Calculated properties

1. orthorhombic zirconium chromium nitride Zr4CrN5 (#71): PET-OMat-S (machine-learned potential) formation energy per atom -1.5 eV per atom